First-principles data

[r2SCAN] AgCuS (space group Cmcm), +1.2% uniaxial strain along [100]: distance from copper to the furthest atom in its first coordination sphere = 2.291 Å, mean lateral strain ε_lat = -0.573 %
[PBE] Cu3Au7 (space group C2, No. 5), biaxial ε∥ = +3%, (100) plane (remark: doubtful): distance from copper to the furthest atom in its first coordination sphere = 3.071 Å
[PBEsol] CoCu2Al (space group Immm), -0.75% biaxial strain in the (001) plane: distance from copper to the furthest atom in its first coordination sphere = 2.889 Å, strain component in the direction normal to (001) = 0.472 %
[PBE] Cu6SnSb (space group Pmm2), -1.5% uniaxial strain along [001]: distance from copper to the furthest atom in its first coordination sphere = 3.022 Å, mean lateral strain ε_lat = 0.503 %
[PBEsol] CoCuTe4 (space group P21/c), +1.5% biaxial strain in the (001) plane: distance from copper to the furthest atom in its first coordination sphere = 2.822 Å, strain component in the direction normal to (001) = -0.841 %
[PBEsol] SnInAgCu (space group P3m1, No. 156), biaxial ε∥ = +2%, (10-10) plane (remark: doubtful): distance from copper to the furthest atom in its first coordination sphere = 2.725 Å
[PBEsol] Cu2NiCo2 (space group Imm2, No. 44), biaxial ε∥ = -0.5%, (010) plane: distance from copper to the furthest atom in its first coordination sphere = 2.508 Å, strain component in the direction normal to (010) = 0.648 %
[LDA] Ti2NiCu (space group P21/m), +1.5% uniaxial strain along [001]: distance from copper to the furthest atom in its first coordination sphere = 2.644 Å, mean lateral strain ε_lat = -0.482 %
[r2SCAN] lautite (CuAsS) (space group Pnma, No. 62), biaxial ε∥ = -1%, (001) plane: distance from copper to the furthest atom in its first coordination sphere = 2.368 Å, strain component in the direction normal to (001) = 1.189 %
[PBE] Sn2CuAg5 (space group Pmm2, No. 25), biaxial ε∥ = -2%, (010) plane: distance from copper to the furthest atom in its first coordination sphere = 3.055 Å, strain component in the direction normal to (010) = 2.701 %
[PBEsol] SnCuAg2 (space group Pmn2_1, No. 31): distance from copper to the furthest atom in its first coordination sphere = 2.945 Å
[PBE] AgCuO (space group Cmme), +1.2% uniaxial strain along [001]: distance from copper to the furthest atom in its first coordination sphere = 1.829 Å
[PBE] Au3CuSn4 (space group C2/m), -2% biaxial strain in the (001) plane: distance from copper to the furthest atom in its first coordination sphere = 2.915 Å, strain component in the direction normal to (001) = 2.515 %
[PBEsol] In8CuAu (space group C222, No. 21), biaxial ε∥ = -4.5%, (001) plane: distance from copper to the furthest atom in its first coordination sphere = 2.749 Å, strain component in the direction normal to (001) = 6.329 %
[PBE] HgCuAgI4 (space group P222, No. 16), biaxial ε∥ = +0.8%, (100) plane: distance from copper to the furthest atom in its first coordination sphere = 2.636 Å, strain component in the direction normal to (100) = -0.957 %
[PBE] Sn2CoCu5 (space group Pmm2, No. 25), under an applied pressure of 10 GPa: distance from copper to the furthest atom in its first coordination sphere = 2.904 Å, relative volume change = -6.790 %